Computed values

transition-state theory on ωB97M-V//r²SCAN+rVV10 predicts that tetrakis(dimethylamido)hafnium adsorbed on a full inhibitor layer of butanoic acid (bound by nPrCOOH + OH* → C4H7O2* + H2O; 3.4 per nm²) on amorphous SiO2 with 4.1 OH/nm² (1.45 nm² supercell) (remark: not checked against measurements; one patch of a glass that a learned potential made; the slab has a lower form; with estimated vibrations) has a Arrhenius activation energy of molecular desorption (250 °C) of 0.86 eV, a log10 of the rate constant of molecular desorption in s⁻¹ (150 °C) of 8.8, a log10 of the rate constant of molecular desorption in s⁻¹ (250 °C) of 10.8 and a log10 of the rate constant of molecular desorption in s⁻¹ (350 °C) of 12.1.